Simulation summary

formula	space group	system	method	remark	result
rhombohedral RbLi₂AsBr₆	R3̄, rhombohedral	-	PET-OMat-S (machine-learned potential)	-	formation enthalpy -1.29 eV/atom
AuNiO2	R-3m	-	HSE06	-	mean atomic volume 11.5 Å^3/atom
orthorhombic Ca₂Y₂AgAuSe₂Te₄	Amm2, orthorhombic	-	PBEsol	-	lowest ω_opt(Γ) (< 0 if imaginary) 27.41 cm-1
rhombohedral Sr₂AsI	R3̄m, rhombohedral	-	PBEsol	without LO-TO splitting	highest-frequency Γ mode without LO–TO splitting 152 cm-1
orthorhombic Cd₂Be₂S₃Se	Amm2, orthorhombic	pressure: 7.5 GPa	PBEsol	-	lowest ω_opt(Γ) (< 0 if imaginary) 38.11 cm-1; mean electronic dielectric constant ε∞ 6.398; mean long-wavelength refractive index 2.529
Cs4AuCuAs2	C2/m	+1.5% uniaxial strain along [100], other dimensions held	HISS	-	theoretical VBM–CBM gap 1.72 eV
hexagonal LaSbAs	P6̄m2, hexagonal	-	r²SCAN	-	N(E) within ~0.2 eV of EF 0.595 states/eV per atom; ħω_p (directional average) 5.888 eV; intraband plasma energy for polarisation parallel to the basal plane 6.619 eV; c-axis Drude plasma frequency 4.051 eV; ρ0λ averaged over transport directions 11.86 10⁻¹⁶ Ω m²; basal-plane ρλ 9.802 10⁻¹⁶ Ω m²
trigonal Au₄In₃GaO₈	P3̄m1, trigonal	-	PBEsol	-	incompressibility 141 GPa
trigonal Cu₂In₂Sb	P3̄m1, trigonal	-	PBEsol	-	mean atomic volume 20.3 Å^3/atom
trigonal LaY₂LuO₆	P3m1, trigonal	-	WC	-	theoretical direct gap Eg,dir 4.111 eV
hexagonal Sc₂Cd	P6₃/mmc, hexagonal	-	vdW-DF-cx	-	mean atomic volume 22.1 Å^3/atom
cubic Cs₃KH₄	Pm3̄m, cubic	-	r²SCAN	-	me* 0.54 m_0
cubic Li₃Te	Pm3̄m, cubic	lattice parameters set to Ag₃Te values	TM	doubtful	average vF 7.239 10⁵ m/s
tetragonal Co₂AlGe	P4/mmm, tetragonal	lattice parameters set to Co₂AlSi values	HSE06	-	theoretical VBM–CBM gap 0.00 eV
cubic MgTlInZnF₆	F4̄3m, cubic	-	vdW-DF2	-	formation enthalpy -2.75 eV/atom
tetragonal Y₂ScInN₄	P4/mmm, tetragonal	(001)-plane biaxial strain: +1.5%	r2SCAN+D3(BJ)	-	strain energy Es 6.785 meV atom⁻¹; average of the two in-plane principal stresses (tension taken as positive) 5.241 GPa